Calculated properties

MnFe5Al3 (Fmm2, orthorhombic) by GGA-PBEsol (remark: doubtful: the cell and its end members may not have kept one structure) => energy of mixing from Mn2Al and Fe2Al in the I4/mmm structure 1.600 meV/atom